Simulation summary

According to DFT (LDA), GeInSb3Te7 (space group P3m1, No. 156) has a formation enthalpy of -0.15 eV atom⁻¹.
At the DFT-PBE level, V3S2 (space group R32, No. 155) shows a bulk elastic modulus of 149 GPa.